DFT results

[HSE06] trigonal SnGeSi4 (P3m1, trigonal): K0 = 80 GPa
[PBEsol] monoclinic Ca2AlSbO6 (C2/m, monoclinic): K0 = 173 GPa
[PBEsol] tetragonal Au4SnSb (P4/mmm, tetragonal): K0 = 113 GPa
[LDA] Cu2ZnSiS2Se2 (Fmm2): K0 = 89 GPa
[PBEsol] CuHgTlTe3 (Cm): K0 = 44 GPa
[MACE-MPA-0 (machine-learned potential)] tetragonal Y2SbO2 (I4/mmm, tetragonal): K0 = 89 GPa
[PBEsol] trigonal SrMg2P2 (P-3m1, trigonal): K0 = 58 GPa
[SevenNet-0 (machine-learned potential)] cubic MgZrPtAg (F-43m, cubic): K0 = 122 GPa
[PBEsol] orthorhombic TiCuZnAl (Pmmm, orthorhombic): K0 = 126 GPa
[PET-OMAD-S (machine-learned potential)] monoclinic Cd2HgSe2S (Cm, monoclinic): K0 = 53 GPa
[MACE-MPA-0 (machine-learned potential)] orthorhombic MoPd5 (Cmmm, orthorhombic): K0 = 184 GPa
[MACE-MPA-0 (machine-learned potential)] trigonal EuLaPt2Zn2 (P-3m1, trigonal): K0 = 65 GPa
[HSE06] trigonal Sc2CuGa3 (P3m1, trigonal): K0 = 91 GPa
[PET-OMat-S (machine-learned potential)] tetragonal HfNbCu (P4/nmm, tetragonal): K0 = 133 GPa
[PBEsol] tetragonal ScPSe (I4/mmm, tetragonal): K0 = 96 GPa
[HSE06] tetragonal La3ZnGa2 (P4/mmm, tetragonal): K0 = 52 GPa